Computed values

cubic LiScNiSi in F4̄3m, no. 216 (biaxially strained by +1.2% in the (001) plane) was studied in DFT-PBEsol, where its E_strain equals 2.420 meV/atom and its mean in-plane normal stress in the tension-positive convention equals 2.569 GPa.
Within DFT (LDA), Pb2CdSnTe4 in R-3m is found to have a lowest optical phonon frequency at Γ (imaginary shown as negative) of 42.88 1/cm.